First-principles data

Crystal	Symmetry	Case	Method	Result
(21-31) hexagonal Mn1 Na6 Te4 surface	#186	-	r2SCAN+rVV10	surface formation energy 0.41 J/m^2
orthorhombic Cl3 Cs2 Li1	#63	-	r²SCAN	calculated minimum direct band gap 5.92 eV
(111) baddeleyite-type hafnium oxide surface	-	-	r²SCAN	surface formation energy 1.47 J/m^2
trigonal Bi2 Sn2 Te5	#164	-	the study of doping limits (r2SCAN+rVV10, against HSE06's band edges)	p-type pinning energy relative to the VBM -0.07 eV; n-type doping limit below the CBM 0.394 eV
triclinic C16 Ta8 Ti1 Tm7	#2	-	GGA-PBEsol	bulk modulus B0 240 GPa
rhombohedral C3 N1 Ta6	#146	-	r²SCAN	net magnetic moment μ 0.00 μ_B/atom
ScFe6Sn6	P6/mmm	(10-10) surface	r²SCAN	surface formation energy 1.08 J/m^2
cubic Ge15 O48 Si1 Sr16	#225	-	r2SCANh	ΔHf -2.48 eV per atom